Compound & Symmetry & Theory & Result \\
\hline
trigonal ordered NbSe0.5S1.5 & P3m1 & r²SCAN+rVV10 & average QTAIM atomic volume of Nb 12.9 Å^3; average QTAIM atomic volume of Se 25.5 Å^3; average QTAIM atomic volume of S 23.3 Å^3 \\
monoclinic HfZr2Ni3PdAs4 & Pm & r2SCAN & average QTAIM atomic volume of Hf 13.8 Å^3; average QTAIM atomic volume of Zr 13.7 Å^3; average QTAIM atomic volume of Ni 13.1 Å^3; average QTAIM atomic volume of Pd 18.9 Å^3; average QTAIM atomic volume of As 20.9 Å^3 \\
orthorhombic Ba3In2Sb4 & Pnnm & r²SCAN+rVV10 & average QTAIM atomic volume of Ba 30.0 Å^3; average QTAIM atomic volume of In 27.9 Å^3; average QTAIM atomic volume of Sb 48.4 Å^3 \\
rhombohedral NaIF6 & R-3 & r2SCAN & average QTAIM atomic volume of Na 8.3 Å^3; average QTAIM atomic volume of I 11.9 Å^3; average QTAIM atomic volume of F 17.5 Å^3 \\
monoclinic Ba5Zn2(BO3)4F2 & C2/c & r2SCAN & average QTAIM atomic volume of Ba 23.8 Å^3; average QTAIM atomic volume of Zn 10.5 Å^3; average QTAIM atomic volume of B 1.6 Å^3; average QTAIM atomic volume of O 15.5 Å^3; average QTAIM atomic volume of F 14.7 Å^3 \\
monoclinic NaNiZr2F11 & C2/m & r²SCAN+U & average QTAIM atomic volume of Na 8.3 Å^3; average QTAIM atomic volume of Ni 9.0 Å^3; average QTAIM atomic volume of Zr 9.5 Å^3; average QTAIM atomic volume of F 15.6 Å^3 \\
trigonal IrCu6Zn10 & P-31m & r2SCAN & average QTAIM atomic volume of Ir 20.3 Å^3; average QTAIM atomic volume of Cu 12.7 Å^3; average QTAIM atomic volume of Zn 12.7 Å^3 \\
rhombohedral FrRa2Zn2F9 & R3m & r2SCAN & average QTAIM atomic volume of Fr 30.9 Å^3; average QTAIM atomic volume of Ra 26.3 Å^3; average QTAIM atomic volume of Zn 8.8 Å^3; average QTAIM atomic volume of F 13.8 Å^3 \\
LaMg6Cu2 & P4/mmm & r2SCAN & average QTAIM atomic volume of La 25.1 Å^3; average QTAIM atomic volume of Mg 16.8 Å^3; average QTAIM atomic volume of Cu 35.0 Å^3 \\
triclinic RbCuSbCl6 & P1 & r²SCAN+U+rVV10 & average QTAIM atomic volume of Rb 26.7 Å^3; average QTAIM atomic volume of Cu 11.6 Å^3; average QTAIM atomic volume of Sb 22.0 Å^3; average QTAIM atomic volume of Cl 29.7 Å^3 \\
tetragonal ordered CaCu2Sn1.5Ge0.5 & P-4m2 & r2SCAN & average QTAIM atomic volume of Ca 14.7 Å^3; average QTAIM atomic volume of Cu 17.6 Å^3; average QTAIM atomic volume of Sn 26.3 Å^3; average QTAIM atomic volume of Ge 22.5 Å^3 \\
NaLi2Rh3O6 & C2/m & r2SCAN & average QTAIM atomic volume of Na 6.7 Å^3; average QTAIM atomic volume of Li 3.3 Å^3; average QTAIM atomic volume of Rh 12.0 Å^3; average QTAIM atomic volume of O 11.6 Å^3 \\
Ca4AgZn3 & R-3m & r2SCAN & average QTAIM atomic volume of Ca 15.3 Å^3; average QTAIM atomic volume of Ag 35.7 Å^3; average QTAIM atomic volume of Zn 33.1 Å^3 \\
Sc3Pd7Si4 & C2/m & r2SCAN & average QTAIM atomic volume of Sc 11.0 Å^3; average QTAIM atomic volume of Pd 18.7 Å^3; average QTAIM atomic volume of Si 14.3 Å^3 \\
monoclinic Y6BiAs2S3 & C2/m & r2SCAN & average QTAIM atomic volume of Y 15.9 Å^3; average QTAIM atomic volume of Bi 39.1 Å^3; average QTAIM atomic volume of As 33.3 Å^3; average QTAIM atomic volume of S 29.1 Å^3 \\
orthorhombic Na4CaCl6 & Cmcm & r2SCAN & average QTAIM atomic volume of Na 9.0 Å^3; average QTAIM atomic volume of Ca 14.0 Å^3; average QTAIM atomic volume of Cl 33.7 Å^3 \\
tetragonal La3Mg & I4/mmm & r2SCAN & average QTAIM atomic volume of La 35.1 Å^3; average QTAIM atomic volume of Mg 28.6 Å^3 \\
cubic PdSbSe & P2_13 & r2SCAN & average QTAIM atomic volume of Pd 18.6 Å^3; average QTAIM atomic volume of Sb 22.8 Å^3; average QTAIM atomic volume of Se 23.8 Å^3 \\
Ti4Ir5Al & P4/mmm & r2SCAN & average QTAIM atomic volume of Ti 8.8 Å^3; average QTAIM atomic volume of Ir 21.4 Å^3; average QTAIM atomic volume of Al 5.1 Å^3 \\
cubic ScMg3 & Pm-3m & r2SCAN & average QTAIM atomic volume of Sc 18.6 Å^3; average QTAIM atomic volume of Mg 24.3 Å^3 \\
monoclinic CoZnSb6 & C2/m & r²SCAN+rVV10 & average QTAIM atomic volume of Co 13.8 Å^3; average QTAIM atomic volume of Zn 15.5 Å^3; average QTAIM atomic volume of Sb 28.7 Å^3 \\
cubic RbNa2Ge17 & Fd-3m & r2SCAN & average QTAIM atomic volume of Rb 32.3 Å^3; average QTAIM atomic volume of Na 10.6 Å^3; average QTAIM atomic volume of Ge 24.4 Å^3 \\
orthorhombic RaMn2O3 & Immm & r²SCAN+U & average QTAIM atomic volume of Ra 25.4 Å^3; average QTAIM atomic volume of Mn 10.7 Å^3; average QTAIM atomic volume of O 14.0 Å^3 \\
monoclinic Ni3Pt & C2/m & r2SCAN & average QTAIM atomic volume of Ni 10.6 Å^3; average QTAIM atomic volume of Pt 16.3 Å^3 \\